First-principles data

r2SCAN+U predicts that SrAmVO4 (I4mm) has a number of electrons in occupied 2p states per O atom of 5.0 and a mean energy of the filled oxygen 2p states measured from the Fermi level of -4.46 eV.
DFT-r2SCAN gives AuP2 (C2/c) a CIE 1976 lightness of 69, a CIELAB a* of -3, a colour coordinate b* of -8 and a CIELAB chroma of 8.
r2SCAN shifted to the HSE06 gap gives rhombohedral YBiMg$_{2}$O$_{6}$ (#146) an absorption threshold for vertical transitions at α = 1 μm⁻¹ of 3.51 eV, a calculated absorption onset relative to the band gap of 0.11 eV, an absorption threshold for vertical transitions at α = 10 μm⁻¹ of 3.83 eV, a direct contribution to the absorption coefficient at 589 nm of 0.00 per μm and an ideal PCE at 0.5 μm absorber thickness (direct transitions only) of 1.1 %.
r2SCAN+rVV10 predicts that CaGeS2 (P21/m) has a magnitude of C$_{Q}$(Ge) of 35.0 MHz and a highest nuclear quadrupole resonance frequency of germanium of 5.78 MHz.